First-principles data

compound & symmetry & theory & compression modulus [GPa] \\
\hline
pseudobrookite-type Ga$_2$TiO$_5$ & - & DFT (r2SCAN) & 188 \\
Ca2Ni6P3 & P-62m & DFT (r2SCAN) & 130 \\
Sn2Sb2Se5 & P-3m1 & r2SCAN+rVV10 & 40 \\
Ag2ZnSnTe4 & I-4 & DFT (r2SCAN) & 43 \\